DFT results

Heusler GaMnRu2 by r2SCAN => atomic volume 13.2 Å3/atom